DFT results

crystal & symmetry & functional & remark & computed electronic band gap [eV] \\
\hline
MnN$_{2}$Na$_{2}$ & Ibam, orthorhombic & HSE06 & - & 1.99 \\
Co$_{3}$Ge$_{2}$Si & P1, triclinic & HSE06 & - & 0.00 \\
Ru$_{2}$SiZn & Cmcm, orthorhombic & r2SCAN & - & 0.00 \\
BrCuLaNb$_{2}$O$_{7}$ & P4/mmm, tetragonal & HSE06 & - & 1.82 \\
Cu$_{2}$NpS$_{5}$Sr$_{2}$ & C2/m, monoclinic & r2SCAN & - & 0.74 \\
Ba$_{2}$Bi$_{2}$Ca$_{2}$S & I4/mmm, tetragonal & GW (G0W0@r2SCAN) & - & 1.34 \\
Br$_{8}$CaSr$_{3}$ & R$\bar{3}$m, rhombohedral & r2SCAN+rVV10 & - & 4.84 \\
BH$_{6}$Li$_{2}$N & R$\bar{3}$, rhombohedral & HSE06 & - & 5.65 \\
ErY3S6 & R-3 & HSE06 & 4f levels left out & 3.62 \\
BaCe$_{2}$PdS$_{5}$ & I4/mcm, tetragonal & HSE06 & - & 0.39 \\
Cs2LiEuCl6 & Fm-3m & HSE06 & - & 2.33 \\
C$_{34}$H$_{44}$ & P$\bar{1}$, triclinic & HSE06 & - & 2.08 \\
AuFeSb$_{4}$ & P2$_{1}$/c, monoclinic & HSE06 & - & 0.00 \\
Co$_{2}$RhS$_{4}$ & Imma, orthorhombic & HSE06 & - & 1.48 \\
Br$_{8}$H$_{2}$TcTl & C2/m, monoclinic & HSE06 & - & 0.91 \\
Nb2NiS4 & Pnnm & HSE06 & - & 0.00 \\